| compound | space group | method | calculated band gap [eV] |
|---|---|---|---|
| K4ZnP2 | R-3m | HSE06@PBE | 1.7 |